Simulation summary

With r²SCAN, we obtain for PbHgSeCl₂ in Cmcm a theoretical density of 6.80 g/cm^3, an energy above the convex hull of competing phases of 42 meV per atom and a cohesive energy of the solid of 2.58 eV atom⁻¹.

Calculations on TaNb₄Te₄ in I4/m with r²SCAN yield a theoretical density of 8.24 g/cm^3, an energy above the convex hull of competing phases of 24 meV per atom, a cohesive energy of the solid of 5.18 eV atom⁻¹ and an electronic density of states at the Fermi level N(E_F) of 0.30 per eV per atom.

With r²SCAN, we obtain for K2Ta2O5 in P42/mmc a theoretical density of 6.81 g/cm^3, an energy above the convex hull of competing phases of 131 meV per atom, a cohesive energy of the solid of 6.12 eV atom⁻¹ and an electronic density of states at the Fermi level N(E_F) of 0.25 per eV per atom.

With r²SCAN+rVV10, we obtain for RaCd₂As₂ in P-3m1 a theoretical density of 7.04 g/cm^3 and a cohesive energy of the solid of 2.83 eV atom⁻¹.

With GGA-PBEsol, we obtain for LiCuSn in P63/mmc a theoretical density of 6.39 g/cm^3 and an electronic density of states at the Fermi level N(E_F) of 0.26 per eV per atom.

Calculations on Ta₆NbAl in I2₁2₁2₁ with r²SCAN yield a theoretical density of 14.06 g/cm^3, a cohesive energy of the solid of 7.35 eV atom⁻¹ and an electronic density of states at the Fermi level N(E_F) of 0.958 per eV per atom.

Calculations on Cu2ZnBr4 in P-42m with r²SCAN yield a theoretical density of 4.82 g/cm^3, an energy above the convex hull of competing phases of -2 meV per atom and a cohesive energy of the solid of 2.72 eV atom⁻¹.

Calculations on LiBiOS in P4/nmm with r²SCAN+rVV10 yield a theoretical density of 6.10 g/cm^3, an energy above the convex hull of competing phases of 45 meV per atom and a cohesive energy of the solid of 3.77 eV atom⁻¹.

With rev-vdW-DF2, we obtain for AuBrCl₂ in C2/c a theoretical density of 5.22 g/cm^3 and an energy above the convex hull of competing phases of 14 meV per atom.

With r²SCAN+rVV10, we obtain for Cs₂GeTe₂S in C2/m a theoretical density of 4.34 g/cm^3, an energy above the convex hull of competing phases of 17 meV per atom and a cohesive energy of the solid of 3.20 eV atom⁻¹.

With r²SCAN, we obtain for RbLiBr₂ in Cmc2₁ a theoretical density of 3.30 g/cm^3, an energy above the convex hull of competing phases of -2 meV per atom and a cohesive energy of the solid of 3.12 eV atom⁻¹.

Calculations on Cs2BiInBr6 in I4/m with r²SCAN+rVV10 yield a theoretical density of 4.51 g/cm^3, an energy above the convex hull of competing phases of 65 meV per atom and a cohesive energy of the solid of 2.90 eV atom⁻¹.

Calculations on IrPtB in P-3m1 with r²SCAN+D4 yield a theoretical density of 18.15 g/cm^3, an energy above the convex hull of competing phases of 70 meV per atom and an electronic density of states at the Fermi level N(E_F) of 0.35 per eV per atom.

Calculations on Zr₃GeO₈ in P-43m with r²SCAN yield a theoretical density of 6.06 g/cm^3, an energy above the convex hull of competing phases of -3 meV per atom and a cohesive energy of the solid of 6.91 eV atom⁻¹.

With r²SCAN+rVV10, we obtain for K₄Li₃Be₃(BF₄)F₁₂ in Cc a theoretical density of 2.16 g/cm^3, an energy above the convex hull of competing phases of 26 meV per atom and a cohesive energy of the solid of 4.82 eV atom⁻¹.

Calculations on K₂Cd₂SnAs in P4mm with r²SCAN yield a theoretical density of 4.62 g/cm^3, an energy above the convex hull of competing phases of 35 meV per atom, a cohesive energy of the solid of 2.04 eV atom⁻¹ and an electronic density of states at the Fermi level N(E_F) of 0.17 per eV per atom.

With r²SCAN, we obtain for LiPd2Sb in Fm-3m a theoretical density of 8.96 g/cm^3, an energy above the convex hull of competing phases of -26 meV per atom, a cohesive energy of the solid of 3.69 eV atom⁻¹ and an electronic density of states at the Fermi level N(E_F) of 0.39 per eV per atom.

Calculations on SrThAs2 in R-3m with r²SCAN yield a theoretical density of 6.57 g/cm^3, an energy above the convex hull of competing phases of -95 meV per atom and a cohesive energy of the solid of 4.99 eV atom⁻¹.

Calculations on Ce₂AsON in P3m1 with r²SCAN yield a theoretical density of 6.91 g/cm^3, an energy above the convex hull of competing phases of -13 meV per atom and a cohesive energy of the solid of 5.95 eV atom⁻¹.

With r²SCAN+rVV10, we obtain for Cs₂AgBi in Cmcm a theoretical density of 5.69 g/cm^3, an energy above the convex hull of competing phases of -7 meV per atom and a cohesive energy of the solid of 2.25 eV atom⁻¹.

With r²SCAN+rVV10, we obtain for KSnBiAs2 in R3m a theoretical density of 5.81 g/cm^3 and a cohesive energy of the solid of 2.95 eV atom⁻¹.

Experimentally, NaSbO3 (R-3) has a density of 4.8 g/cm³ (powder, commercial grade, about 95% pure). Calculations on perovskite NaSbO3 in Pnma with r²SCAN yield a theoretical density of 5.67 g/cm^3, an energy above the convex hull of competing phases of 49 meV per atom and a cohesive energy of the solid of 4.17 eV atom⁻¹.

Measurements on K2S2 (P-62m) find a density of 1.973 g/cm³. With r²SCAN+rVV10, we obtain for K₂S₂ in Immm a theoretical density of 1.85 g/cm^3, an energy above the convex hull of competing phases of 25 meV per atom and a cohesive energy of the solid of 3.09 eV atom⁻¹.

With r²SCAN, we obtain for NaBa₄Al₃N₆ in Im-3m a theoretical density of 4.11 g/cm^3, an energy above the convex hull of competing phases of 489 meV per atom and a cohesive energy of the solid of 4.05 eV atom⁻¹.

With r²SCAN+rVV10, we obtain for ThB₂C in R-3m a theoretical density of 8.94 g/cm^3, an energy above the convex hull of competing phases of -8 meV per atom, a cohesive energy of the solid of 7.27 eV atom⁻¹ and an electronic density of states at the Fermi level N(E_F) of 0.17 per eV per atom.

Calculations on NeRh4P12 in Im-3 with r²SCAN yield a theoretical density of 5.13 g/cm^3, an energy above the convex hull of competing phases of 13 meV per atom, a cohesive energy of the solid of 4.29 eV atom⁻¹ and an electronic density of states at the Fermi level N(E_F) of 0.05 per eV per atom.

Calculations on YTeCl in P4/nmm with r²SCAN yield a theoretical density of 5.46 g/cm^3, an energy above the convex hull of competing phases of 67 meV per atom and a cohesive energy of the solid of 4.61 eV atom⁻¹.

Experiment gives Al4SiC4 (P63mc) a density of 3.03 g/cm³ (hexagonal). Calculations on α-Al₄SiC₄ with r²SCAN yield a theoretical density of 3.03 g/cm^3, an energy above the convex hull of competing phases of 51 meV per atom and a cohesive energy of the solid of 5.69 eV atom⁻¹.

Calculations on CsLiTeO3 in R3m with r²SCAN+rVV10 yield a theoretical density of 4.12 g/cm^3, an energy above the convex hull of competing phases of 58 meV per atom and a cohesive energy of the solid of 3.92 eV atom⁻¹.

Calculations on TlAgHfTe₃ in P2₁/m with r²SCAN yield a theoretical density of 7.90 g/cm^3, an energy above the convex hull of competing phases of -15 meV per atom and a cohesive energy of the solid of 3.66 eV atom⁻¹.

Calculations on AgSb2Se3Br in P21/m with r²SCAN yield a theoretical density of 5.57 g/cm^3, an energy above the convex hull of competing phases of 30 meV per atom and a cohesive energy of the solid of 2.73 eV atom⁻¹.

With r²SCAN+rVV10, we obtain for MgCd3Se4 in P-43m a theoretical density of 5.06 g/cm^3, an energy above the convex hull of competing phases of 8 meV per atom and a cohesive energy of the solid of 2.98 eV atom⁻¹.